{"formula": "Ga1 In1 Y1 Zr1", "sg": "P4mm", "xc": "HISS", "remark": "doubtful", "average electron speed at the Fermi level [10⁵ m/s]": 4.553}
{"formula": "Pd3Ag", "sg": "Pm-3m", "xc": "rev-vdW-DF2", "remark": "doubtful", "average electron speed at the Fermi level [10⁵ m/s]": 3.076}
{"formula": "Ca1 Li2 Pt1", "sg": "P4/mmm", "xc": "r²SCAN+SOC", "remark": "doubtful", "average electron speed at the Fermi level [10⁵ m/s]": 5.042}
{"formula": "Al1 Hf1 In1 Ta1", "sg": "P4mm", "xc": "HSE06 hybrid DFT", "remark": "doubtful", "average electron speed at the Fermi level [10⁵ m/s]": 5.128}
{"formula": "Cu3 Li1", "sg": "Pmm2", "xc": "optB88-vdW", "remark": "doubtful", "average electron speed at the Fermi level [10⁵ m/s]": 8.357}
{"formula": "Fe1 Si1", "sg": "Pm-3m", "case": "+3% biaxial strain in the (001) plane", "xc": "MVS", "remark": "doubtful", "average electron speed at the Fermi level [10⁵ m/s]": 1.680}
{"formula": "Al2 Pd1 Ru1", "sg": "Fm-3m", "case": "on the lattice of Hf2RuPd", "xc": "r2SCAN meta-GGA", "remark": "doubtful", "average electron speed at the Fermi level [10⁵ m/s]": 4.289}
{"formula": "L10 AuCu", "sg": "P4/mmm", "xc": "r2SCAN meta-GGA", "remark": "doubtful", "average electron speed at the Fermi level [10⁵ m/s]": 9.905}
{"formula": "Mg1 Sn1", "sg": "Pm-3m", "xc": "DFT (PBEsol)", "remark": "doubtful", "average electron speed at the Fermi level [10⁵ m/s]": 13.04}
{"formula": "Cd1 Ga1", "sg": "P-6m2", "case": "on the lattice of MgGa", "xc": "WC", "remark": "doubtful", "average electron speed at the Fermi level [10⁵ m/s]": 13.05}
{"formula": "Mg2AuRh", "sg": "P4/mmm", "xc": "r2SCAN meta-GGA", "remark": "doubtful", "average electron speed at the Fermi level [10⁵ m/s]": 6.239}
{"formula": "Ga2Si", "sg": "C2/m", "xc": "DFT (PBEsol)", "remark": "doubtful", "average electron speed at the Fermi level [10⁵ m/s]": 12.41}